Simulation summary

Within hybrid DFT (HSE06), antifluorite Li₂Te is found to have a theoretical direct band gap of 3.983 eV. In the lab, unstrained GaAs (cubic, F-43m) shows a band gap of 1.35 eV. GaAs ([110]–[001] shear strain: +1.5%) was studied in HSE06@PBE, where its theoretical direct band gap equals 1.060 eV. In the lab, unstrained AlP (F-43m) shows a smallest direct gap of 3.62 eV. B3 AlP (under biaxial strain of +2% in the (001) plane) was studied in WC, where its theoretical direct band gap equals 2.859 eV. Experiment gives ZnO (P63mc) a band gap of 3.4 eV (wurtzite, 300 K). Within DFT (r2SCAN), ZnO is found to have a theoretical direct band gap of 1.226 eV.